Calculated properties

According to r2SCAN+SOC, a neutral Ga-site vacancy (site 3 of 6) in monoclinic Ga6N5Sb (Pm) (24-site supercell, all Δμ = 0 relative to the elemental phases) (remark: doubtful: it includes the strain energy of another functional's geometry) has a defect formation enthalpy ΔHf of -0.38 eV. At the hybrid DFT (HSE06) level, the (010) surface of CaZnAs (C2/m) (8.4 Å film) shows an average nearest-neighbor distance of 2.642 Å, a geometric slab thickness excluding atomic radii of 6.452 Å and a minimum interatomic distance of 2.455 Å. At the r2SCAN+D4 level, a neutral Na-site vacancy in orthorhombic HgNa2Br4 (Cmmm) (28 atoms per supercell) shows a total spin magnetic moment of the cell of 1 μ_B and a largest single-site spin moment (m_max) of 0.092 μ_B. At the DFT (PBEsol) level, monoclinic IrTi2Si2(010) (C2/m) (5.8 Å thick film) shows an electronic density of states near the Fermi level (within about 0.2 eV) of 1.074 states/eV per atom. At the SCAN+rVV10 level, tetragonal AuKTe2(100) (P4/mbm) (8.0 Å thick film) (remark: doubtful: it includes the strain energy of another functional's geometry) shows a surface formation energy of 0.23 J/m2. At the DFT (r2SCAN) level, Cd substituting for Sn in Ti3Sn (Pm-3n) (1 in 8) shows a lattice parameter a of 5.224 Å, a ⟨d⟩ from the doped site to its 12 NNs of 2.922 Å and a relative change in volume per atom of -0.173 %. At the SOGGA level, Ge replacing Ga (next to 4 N) in monoclinic Al2Ga3N4P (Cm) (site fraction 1/9) shows an electronic density of states near the Fermi level (within about 0.4 eV) of 0.150 states/eV per atom. At the PET-OMat-S (machine-learned potential) level, tetragonal InRu4Hf5(101) (P4/mmm) (9.4 Å thick film) shows a surface formation energy of 2.14 J/m2. At the hybrid DFT (HSE06) level, a neutral Na-site vacancy in trigonal sodium hexafluoroiridate(IV) (Na2IrF6) (P-31m) (27 atoms per supercell) shows a calculated widest gap in the density of states around EF of 2.510 eV, a calculated occupied-unoccupied gap of 0.000 eV, a total spin magnetic moment of the cell of 4 μ_B and a largest single-site spin moment (m_max) of 0.784 μ_B. According to DFT (r2SCAN), orthorhombic Ni4CoFe(110) (Pmm2) (8.0 Å thick film) has a surface formation energy of 2.20 J/m2. According to rev-vdW-DF2, trigonal Pd12Ti3Zr (P-3m1) (remark: doubtful: it includes the strain energy of another functional's geometry) has an E_mix (ref. TiPd3 and ZrPd3, both P63/mmc) of 7.751 meV per atom. According to vdW-DF3-opt1, tetragonal GaNiRuV (I-4m2) has an electronic density of states near the Fermi level (within about 0.4 eV) of 0.755 states/eV per atom. At the DFT (LDA) level, trigonal Mo5Ta(10-10) (P-3m1) (15.5 Å thick film) (remark: doubtful) shows an electronic density of states near the Fermi level (within about 0.2 eV) of 0.705 states/eV per atom. At the DFT (r2SCAN) level, rhombohedral NiCoRu2(11-20) (R-3m) (5.2 Å thick film) shows a magnetic moment per atom of 0.98 Bohr magnetons per atom. According to PET-MAD-S 1.6 (machine-learned potential), Ga2In2As3Sb (Cmm2) has a cell volume per atom of 27.1 Å³ per atom. At the r2SCAN+D4 level, orthorhombic GaCa2Si(010) (Amm2) (8.8 Å thick film) (remark: doubtful: it includes the strain energy of another functional's geometry) shows a surface formation energy of 1.05 J/m2.